Simulation summary

According to r²SCAN, PdIr4Y5 (P4/mmm, No. 123) has a plasma energy of 4.18 eV, a root-mean-square Fermi velocity of 6.20 ×10⁵ m/s, an electrical resistivity times electron MFP of 19.5 ×10⁻¹⁶ Ω m², a min. plasma freq. of 3.55 eV, a maximum Drude plasma frequency of 5.20 eV and a product of bulk resistivity and mean free path (ρ0λ) along the optimal axis of 14.2 ×10⁻¹⁶ Ω m².